{"formula": "Mn3CrAl2B4", "sg": "Cm", "xc": "PBEsol", "formation energy [eV per atom]": -0.5}